Calculated properties

PBE gives La$_{2}$Ir$_{2}$Ga$_{3}$Sb$_{3}$ (space group Cm) a density of states within about 0.2 eV of the Fermi level of 0.356 states/eV per atom.
PBE predicts that WNbCuAl5 (space group P4/mmm) has a volume of 15.3 Å³ per atom.